{"formula": "CuCrHfS4 (copper chromium hafnium sulfide)", "sg": "P2", "xc": "DFT-r2SCAN", "cohesive energy with spin-orbit coupling [eV/atom]": 4.76}
{"formula": "ordered GeTe0.8S0.2", "sg": "Imm2", "xc": "r²SCAN with spin–orbit coupling", "valence spin splitting [meV]": 120, "conduction spin splitting [meV]": 38}
{"formula": "Mn3Ni4Ga intermetallic", "sg": "I4/mmm", "xc": "DFT-r2SCAN", "states at the Fermi level per eV per atom of its element (Mn 3d)": 0.19, "states at the Fermi level per eV per atom of its element (Ni 3d)": 0.37, "states at the Fermi level per eV per atom of its element (Ga 4s)": 0.054, "states at the Fermi level per eV per atom of its element (Ga 4p)": 0.32}
{"formula": "Ag2FeSnSe4 (silver iron tin selenide)", "sg": "Pmn2_1", "xc": "r²SCAN+rVV10", "mean electron mass [electron masses]": 0.24}
{"formula": "Ba2InWO6 (barium indium tungsten oxide)", "sg": "I4/mmm", "xc": "DFT-HSE06", "calculated least direct gap [eV]": 1.52}
{"formula": "Na2SnBr6 (sodium tin bromide)", "sg": "P-31m", "xc": "r²SCAN+rVV10", "gap slope with pressure [meV/GPa]": -254, "calculated gap slope with log volume [eV]": 2.81, "calculated least direct gap slope with log volume [eV]": 2.81, "hydrostatic bulk modulus [GPa]": 11.1}
{"formula": "Ba12SrAu7 intermetallic", "sg": "R-3", "xc": "DFT-r2SCAN", "mean Bader basin volume (Ba) [Å³]": 48.7, "mean Bader basin volume (Sr) [Å³]": 22.0, "mean Bader basin volume (Au) [Å³]": 49.5}
{"formula": "RbNaAuH3 (rubidium sodium gold hydride)", "sg": "P6_3/mmc", "xc": "DFT-r2SCAN", "nearest neighbours (Au–H) [Å]": 1.74, "nearest neighbours (Na–H) [Å]": 2.46, "nearest neighbours (Rb–H) [Å]": 3.08}
{"formula": "Y2AgBiO6 (yttrium silver bismuth oxide)", "sg": "R3", "xc": "DFT-r2SCAN", "elastic constant (C15) [GPa]": 2.5}
{"formula": "Ca2RhZn3 intermetallic", "sg": "R-3m", "xc": "DFT-r2SCAN", "nearest neighbours (Zn–Zn) [Å]": 2.69, "nearest neighbours (Rh–Zn) [Å]": 2.71, "nearest neighbours (Ca–Zn) [Å]": 3.15}
{"formula": "C8H12Br2O", "sg": "P-1", "xc": "r²SCAN+rVV10", "hole mass (at 16° from [11−1]) [m_e]": 4.0, "hole mass (at 9° from [1−10]) [m_e]": 5.5, "hole mass (at 9° from [111]) [m_e]": 39}
{"formula": "Ba2NbN3", "sg": "Cmce", "xc": "DFT-HSE06", "calculated band gap [eV]": 2.90}
{"formula": "KCdGeAs2", "sg": "P-1", "xc": "r²SCAN with spin–orbit coupling", "valence spin splitting [meV]": 0.00, "valence spin splitting coefficient α [eV Å]": 0.00, "conduction spin splitting [meV]": 0.00, "conduction spin splitting coefficient α [eV Å]": 0.00}
{"formula": "ZrCu4ZnAl2 intermetallic", "sg": "R-3m", "xc": "DFT-r2SCAN", "permittivity at 633 nm (ε1)": -3.2, "permittivity at 633 nm (ε2)": 17}
{"formula": "IrTe7Br7", "sg": "P-1", "xc": "r²SCAN+rVV10", "electrons per atom (filled shells, Br 4p)": 5.3, "band centre from the valence band top (filled shells, Br 4p) [eV]": -2.21}
{"formula": "AlSiS3", "sg": "P-31m", "xc": "DFT-HSE06", "calculated band gap [eV]": 3.11}
{"formula": "HfP2S6", "sg": "R3", "xc": "r²SCAN+rVV10", "mean electron mass [electron masses]": 1.70}
{"formula": "Rb3Sr2NpTe6 (rubidium strontium neptunium telluride)", "sg": "C2/m", "xc": "DFT-HSE06", "calculated least direct gap [eV]": 0.74}
{"formula": "Ni2CoTi3(PO4)6", "sg": "P1", "xc": "r²SCAN+U", "magnetisation [T]": 0.027}
{"formula": "ZrW6Mo5 intermetallic", "sg": "Immm", "xc": "DFT-r2SCAN", "mean Bader charge (Zr) [e]": 1.21, "mean Bader charge (W) [e]": -0.23, "mean Bader charge (Mo) [e]": 0.04}
{"formula": "Ca2FeAl2Si3O13", "sg": "P2_1/m", "xc": "r²SCAN+U", "electron mass (along a) [m_e]": 46}
{"formula": "Sr2Ni4BiSb3 (strontium nickel bismuth antimonide)", "sg": "P-4m2", "xc": "DFT-r2SCAN", "wavelength (dip in reflectance) [nm]": 460, "reflectance (dip in reflectance) [%]": 30}
{"formula": "NASICON NaTi2(PO4)3", "xc": "DFT-r2SCAN", "energy of formation [eV per atom]": -2.78}
{"formula": "Sc3ZnAl3Si2 (scandium zinc aluminum silicide)", "sg": "P-62m", "xc": "DFT-r2SCAN", "mean interband ε2 from 800 to 2500 nm": 30}